Computed values

r2SCAN predicts that an O atom (bonded to 2 In, 1 Ga and 1 Zn; 3.39 Å from the defect) at interstitial H (charge -1; as a hydroxyl; nearest metals Zn at 2.4 Å, Ga at 2.4 Å, Ga at 2.5 Å, In at 2.7 Å and Zn at 2.7 Å) in amorphous InGaZnO4 (cooled at 270 K/ps) (remark: not checked against measurements; a learned potential made the glass; the structure isn't a minimum in HSE06; it may ionize in a larger cell; metals trap two of the electrons, and in HSE06 such forms are almost never as stable as charge +1; without the cell's charged background, about 0.2 eV higher per unit of positive charge; with the core hole its sign may differ) has an O 1s binding energy shift in the initial-state approximation, relative to the O mean in the pristine film of -0.14 eV and a change in the atom's initial-state O 1s binding energy on introducing the defect of 0.05 eV.